SmPS (space group Pnma) by r2SCAN shifted to the HSE06 gap → refractive index at long wavelengths 3.14, electronic permittivity 9.85, refractive index at 589 nm 3.47, birefringence at long wavelengths 0.220, birefringence at 589 nm 0.539, onset of direct absorption at 1 per μm 1.48 eV
AgCuK4Sb2 (space group C2/m) by r2SCAN+rVV10 → quadrupole coupling size (Sb) 105 MHz, highest NQR line (Sb) 30.6 MHz
Nb8Li7O24 (space group P1) by r2SCAN shifted to the HSE06 gap → theoretical onset above band gap 0.06 eV, onset of direct absorption at 10 per μm 5.37 eV, direct absorption at 589 nm 0.00 per μm, efficiency of an ideal solar cell 0.5 μm thick by direct absorption 14.1 %
CuPd3 (space group Imm2) by r2SCAN → plasma frequency 5.25 eV, rms Fermi velocity 3.78 ×10⁵ m/s, resistivity times mean free path 8.39 ×10⁻¹⁶ Ω m², lowest plasma frequency 4.89 eV, highest plasma frequency 5.75 eV, resistivity times mean free path along best axis 6.63 ×10⁻¹⁶ Ω m²
Co6Ti2C (space group Fm-3m) by r2SCAN (remark: metallic, and in good metals electrons carry most of the heat) → bulk over shear modulus 1.98, longitudinal sound speed 7.11 km/s, transverse sound speed 3.91 km/s, mean sound speed 4.35 km/s, Debye temperature 591 K, minimum lattice thermal conductivity 1.7 W/(m K)
hcp Al (space group P63/mmc) by r2SCAN → interband ε2 (0.5 eV) 35, interband ε2 (0.75 eV) 49, interband ε2 (1 eV) 68, interband ε2 (1.25 eV) 87, interband ε2 (1.5 eV) 40, interband ε2 (2 eV) 15
Zn2Mg10La (space group Fmmm) by r2SCAN → width of hyperbolic range 0.00 eV, mean interband ε2 from 800 to 2500 nm 63
SnSrN (space group P4/nmm) by r2SCAN → field gradient Vzz (N) 5.06 ×10²¹ V/m², field gradient's asymmetry (N) 0.00, quadrupole coupling size (N) 2.50 MHz, highest NQR line (N) 1.87 MHz
La4GeSe3 (space group I4/mmm) by r2SCAN+rVV10 (remark: metallic, and in good metals electrons carry most of the heat) → bulk over shear modulus 1.77, longitudinal sound speed 4.47 km/s, transverse sound speed 2.54 km/s, mean sound speed 2.82 km/s, Debye temperature 274 K, minimum lattice thermal conductivity 0.57 W/(m K)
TlFeHfS3 (space group Cmcm) by r2SCAN → formation energy -1.1 eV/atom
Pd5YGe2 (space group Immm) by r2SCAN (remark: metallic, and in good metals electrons carry most of the heat) → bulk over shear modulus 3.15, longitudinal sound speed 4.69 km/s, transverse sound speed 2.21 km/s, mean sound speed 2.49 km/s, Debye temperature 288 K, minimum lattice thermal conductivity 0.77 W/(m K)
In8Au3Sr3 (space group C2/m) by r2SCAN → states at the Fermi level per eV per atom of its element (Sr 4d) 0.34, states at the Fermi level per eV per atom of its element (Au 5d) 0.078, states at the Fermi level per eV per atom of its element (In 5s) 0.060, states at the Fermi level per eV per atom of its element (In 5p) 0.30
Tl3RbBr8 (space group C2/m) by r2SCAN + SOC → valence spin splitting 0.00 meV, valence spin splitting coefficient α 0.00 eV Å, conduction spin splitting 0.00 meV, conduction spin splitting coefficient α 0.00 eV Å
SiHTe (space group C2/m) by r2SCAN+rVV10 → hole mass (at 2° from c) 0.54 m_e, hole mass (at 2° from the normal to the bc plane) 1.0 m_e, hole mass (along b) 2.1 m_e
ZnPdYGe2 (space group I-4m2) by r2SCAN → interband ε2 (3 eV) 14, interband ε2 (5 eV) 9.6
RuGa2Al6 (space group P-62m) by r2SCAN (remark: metallic, and in good metals electrons carry most of the heat) → electronic thermal conductivity by Wiedemann Franz at 300 K (PBEsol) 47 W/(m K), bulk over shear modulus 1.81, longitudinal sound speed 6.09 km/s, transverse sound speed 3.43 km/s, mean sound speed 3.82 km/s, Debye temperature 453 K, minimum lattice thermal conductivity 1.1 W/(m K)